DFT results

r2SCAN+U run on LiNbO3-type nickel titanium oxide(11-20) surface finished: E_vac − E_VBM = 6.8 eV